Simulation summary

[DFT (PBEsol)] K₂AgYI₆ (R3): Debye temperature from elastic constants = 99.26 K
[MACE-MPA-0 (machine-learned potential)] AuGeTe4 (C2/m) (remark: without LO-TO splitting): highest optical phonon frequency at Γ = 145 cm⁻¹